Calculated properties

## NiRuAl3 (Cmmm)
DFT-PBEsol results
volume per atom: 13 Å^3/atom

## Cd2Zn3Se3Te2 (Cm)
DFT-HSE06 results
calculated E_gap: 1.6 eV